Ga$_3$AlS$_4$I$_4$ (Cm, monoclinic); rev-vdW-DF2 (remark: doubtful: it includes the strain energy of another functional's geometry); energy relative to the composition-weighted average of GaSI and AlSI in their Pmn21 forms 0.889 meV per atom